Q: What does rigid-ion Morse (force field) give for ZrGeO4 in I-4m2 (+4.5% biaxial strain in the (110) plane, other dimensions held) (remark: doubtful: it relaxed to a cell whose proportions differ from the given one's by over 8%)?
A: The strain energy Es is 64.94 meV atom⁻¹ and the avg. in-plane stress (+ = tension) is 17.05 GPa.

Task: estimate the MACE-MPA-0 (machine-learned potential) result for ordered Ga0.25Al0.75N in R-3m, no. 166 (+0.75% (11-20) biaxial strain).
Answer: strain energy Es 1.682 meV atom⁻¹ and avg. in-plane stress (+ = tension) 4.080 GPa

Task: estimate the LDA result for germanium monosulfide in R3m, no. 160 ((0001) biaxial strain, ε∥ = -3%, ε⊥ = 0).
Answer: strain energy Es 20.20 meV atom⁻¹ and avg. in-plane stress (+ = tension) -5.746 GPa

Task: estimate the PET-OMat-S (machine-learned potential) result for In3P2Sb in Imm2, no. 44 (sheared by +6.75% between the [010] and [100] axes).
Answer: strain energy Es 7.358 meV atom⁻¹ and shear stress 1.174 GPa

Task: estimate the CHGNet 0.3.0 (machine-learned potential) result for MoPt2 in Immm, no. 71 (sheared by +1.5% between the [001] and [010] axes).
Answer: strain energy Es 0.195 meV atom⁻¹ and shear stress 0.361 GPa

Task: estimate the PET-OMat-S (machine-learned potential) result for KInSe2 in I-42d, no. 122 (-1% (001) biaxial strain).
Answer: strain energy Es 0.713 meV atom⁻¹ and avg. in-plane stress (+ = tension) -0.313 GPa

Q: What does r²SCAN give for Ba3ZrTi2O9 in Pmm2 (+1.2% biaxial strain in the (001) plane)?
A: The strain energy Es is 3.651 meV atom⁻¹ and the avg. in-plane stress (+ = tension) is 3.765 GPa.

Q: What does GGA-PBE give for ordered NaCrP0.25As0.75 in Pmm2, no. 25 (+2.4% uniaxial strain parallel to [001]) (remark: doubtful: it includes the strain energy of another functional's geometry)?
A: The strain energy Es is 1.485 meV atom⁻¹.

Task: estimate the GGA-PBE result for rocksalt silver fluoride in Fm-3m, no. 225 (+2.25% (001) biaxial strain).
Answer: strain energy Es 1.587 meV atom⁻¹ and avg. in-plane stress (+ = tension) 0.750 GPa

Task: estimate the CHGNet 0.3.0 (machine-learned potential) result for Li2Zn2PAs in R3m (+2.4% biaxial strain in the (0001) plane).
Answer: strain energy Es 3.787 meV atom⁻¹ and avg. in-plane stress (+ = tension) 1.568 GPa

Task: estimate the GGA-PBE result for Ti2N2O in Cmc21, no. 36 (+2% uniaxial strain parallel to [100]).
Answer: strain energy Es 2.214 meV atom⁻¹ and tension-positive uniaxial stress 2.173 GPa

Q: What does MACE-MPA-0+D3(BJ) (machine-learned potential) give for ordered AlP0.25As0.75 in Cm, no. 8 (-1.5% (001) biaxial strain)?
A: The strain energy Es is 3.758 meV atom⁻¹ and the avg. in-plane stress (+ = tension) is -1.822 GPa.

Task: estimate the PET-OMat-S+D3(BJ) (machine-learned potential) result for chalcopyrite copper indium diselenide in I-42d, no. 122 (+0.5% (001) biaxial strain).
Answer: strain energy Es 0.210 meV atom⁻¹ and avg. in-plane stress (+ = tension) 0.264 GPa

Task: estimate the PET-MAD-S 1.6 (machine-learned potential) result for Ba2Ta2O7 in Imma, no. 74 (+0.75% (010) biaxial strain).
Answer: strain energy Es 1.223 meV atom⁻¹ and avg. in-plane stress (+ = tension) 1.735 GPa

Q: What does MACE-MPA-0 (machine-learned potential) give for Cd2PI in P3m1, no. 156 (+3% uniaxial strain parallel to [11-20])?
A: The strain energy Es is 2.742 meV atom⁻¹ and the tension-positive uniaxial stress is 0.957 GPa.

Task: estimate the SevenNet-l3i5 (machine-learned potential) result for HfZr2N3 in P-3m1, no. 164 (-2% (0001) biaxial strain).
Answer: strain energy Es 12.68 meV atom⁻¹ and avg. in-plane stress (+ = tension) -8.596 GPa

Q: What does rev-vdW-DF2 give for GeBiSbTe4 in R3m, no. 160 (-2% (0001) biaxial strain)?
A: The strain energy Es is 5.679 meV atom⁻¹ and the avg. in-plane stress (+ = tension) is -1.432 GPa.

Task: estimate the SCAN result for Sn2GePb in P3m1, no. 156 (-1% uniaxial strain parallel to [0001]) (remark: doubtful).
Answer: strain energy Es 0.879 meV atom⁻¹

Task: estimate the MACE-MPA-0 (machine-learned potential) result for Hf3Zr2TiN6 in Cm, no. 8 (-0.5% uniaxial strain parallel to [100]).
Answer: strain energy Es 0.345 meV atom⁻¹ and tension-positive uniaxial stress -1.930 GPa

Q: What does PET-OMAD-S+D3(BJ) (machine-learned potential) give for Ge5SiP6 in Cm, no. 8 (ε = +2.4% along [100], all other strain components zero)?
A: The strain energy Es is 2.376 meV atom⁻¹ and the tension-positive uniaxial stress is 1.692 GPa.

Q: What does HSE give for Ga8P3NAs4 in R3m, no. 160 ((0001) biaxial strain, ε∥ = +1.5%, ε⊥ = 0) (remark: doubtful: it includes the strain energy of another functional's geometry)?
A: The strain energy Es is 0.779 meV atom⁻¹.

Q: What does GGA-PBE give for Ti2Si3C5 in P3m1 (+1% uniaxial strain along [0001], other dimensions held) (remark: doubtful: it includes the strain energy of another functional's geometry)?
A: The strain energy Es is -1.778 meV atom⁻¹.

Task: estimate the Tersoff (force field) result for 3C-silicon carbide in F-43m, no. 216 (+2% (111) biaxial strain).
Answer: strain energy Es 13.93 meV atom⁻¹ and avg. in-plane stress (+ = tension) 11.00 GPa

Task: estimate the GGA-PBEsol result for cubic perovskite barium titanate ((001) biaxial strain, ε∥ = -2.4%, ε⊥ = 0).
Answer: strain energy Es 21.82 meV atom⁻¹ and avg. in-plane stress (+ = tension) -11.96 GPa

Q: What does PET-OMAD-S (machine-learned potential) give for Ni6Al7In2 in R3, no. 146 (+2.4% uniaxial strain parallel to [1-100])?
A: The strain energy Es is 4.556 meV atom⁻¹ and the tension-positive uniaxial stress is 4.233 GPa.

Task: estimate the LDA result for HfZrTi2N4 in Pmmm (+1.6% biaxial strain in the (010) plane) (remark: doubtful).
Answer: strain energy Es 10.78 meV atom⁻¹

Task: estimate the GGA-PBEsol result for ordered Cd0.5Zn0.5S0.5Se0.5 in P3m1, no. 156 ((0001) biaxial strain, ε∥ = -3%, ε⊥ = 0) (remark: doubtful).
Answer: strain energy Es 19.43 meV atom⁻¹

Task: estimate the PET-OMat-S (machine-learned potential) result for LaAgO2 in P-6m2, no. 187 (-1.5% (0001) biaxial strain).
Answer: strain energy Es 3.356 meV atom⁻¹ and avg. in-plane stress (+ = tension) -1.982 GPa

Task: estimate the SevenNet-l3i5 (machine-learned potential) result for Cs2LiVO4 in Cmc21, no. 36 (+2% (001) biaxial strain).
Answer: strain energy Es 2.589 meV atom⁻¹ and avg. in-plane stress (+ = tension) 0.999 GPa

Task: estimate the SCC-DFTB+LJ (tight binding) result for a sheet of C (+2.4% uniaxial strain in its plane, at right angles to a shortest lattice vector).
Answer: strain energy Es 18.07 meV atom⁻¹ and uniaxial stress (tension positive) 8.997 N/m

Task: estimate the SevenNet-l3i5 (machine-learned potential) result for LiMgZnMn3O8 in R3m, no. 160 (-0.75% (0001) biaxial strain).
Answer: strain energy Es 0.955 meV atom⁻¹ and avg. in-plane stress (+ = tension) -1.921 GPa

Q: What does SevenNet-l3i5+D3(BJ) (machine-learned potential) give for Ga6AlN3As4 in R3m, no. 160 (+1% (0001) biaxial strain)?
A: The strain energy Es is 1.523 meV atom⁻¹ and the avg. in-plane stress (+ = tension) is 1.383 GPa.